| formula | case | theory | remark | result |
|---|---|---|---|---|
| reaction TiCpCl3* → TiCl3* + (Cp)* on Si-terminated C54-TiSi2(111) precovered with 3.7 N(CH3)2 per nm² | 1.36 nm² cell | harmonic transition-state theory on optB88-vdW//rev-vdW-DF2 | the same calculation in rev-vdW-DF2 missed its lab check on clean surfaces' barriers; the surface itself rearranges; the layer rearranges into a higher form than its reference, and a lower one may exist; a lower path may have been missed; only an estimate, as no saddle converged; may be too fast, as any rise to the separated fragments isn't counted | decadic logarithm of the forward rate coefficient in s⁻¹ at 200 °C -20.3; decadic logarithm of the forward rate coefficient in s⁻¹ at 300 °C -14.5; decadic logarithm of the forward rate coefficient in s⁻¹ at 400 °C -10.5; log10(s_r) at 300 °C, with s_r the reactive sticking coefficient without blocking by the layer -24.1 |
| AlCl3* → AlCl2* + Cl* step on NiAl(110) with Al/Ni termination and a dmap precoverage of 2.4 nm⁻² | 1.64 nm² cell, dmap: 1-dimethylamino-2-propoxide | harmonic transition-state theory on rev-vdW-DF2 | this method missed its lab check on clean surfaces' barriers; the layer has a lower arrangement that the search missed; the saddle has no imaginary mode on a rigid slab; the layer rearranges into a higher form than its reference, and a lower one may exist; may be too fast, as any rise to the separated fragments isn't counted | decadic logarithm of the forward rate coefficient in s⁻¹ at 200 °C 11.9; decadic logarithm of the forward rate coefficient in s⁻¹ at 300 °C 12.0; decadic logarithm of the forward rate coefficient in s⁻¹ at 400 °C 12.1 |